Calculated properties

formula & space group & system & theory & remark & unpaired electrons (charge +2) & unpaired electrons (charge +1) & unpaired electrons (charge 0) & local moment on the Ni atom (charge +2, in its PAW sphere) [μB] & local moment on the Ni atom (charge +1, in its PAW sphere) [μB] \\
\hline
ordered In0.25Al0.75P & P-43m, no. 215 & Ni interstitial, atomically ordered alloy & r2SCAN meta-GGA & a lower state may be missing & 2 & 1 & 0.0 & 1.06 & 0.65 \\